Computed values

We ran PBEsol on TiNi₆Ga (space group P4/mmm, no. 123) ([100]–[001] shear strain: +5.4%) and found that its DOS near EF (about ±0.2 eV) is 0.776 states/eV per atom, its energy relative to the unstrained structure is 14.09 meV per atom and its τ_shear is 7.545 GPa.

When MgLa₂CrO₆ (space group R3̄, no. 148) (-1.6% (0001) biaxial strain) is calculated with WC, the DOS near EF (about ±0.2 eV) is 0.519 states/eV per atom, the spin polarization near EF is 100 % and the max. atomic spin moment ms is 1.718 μ_B.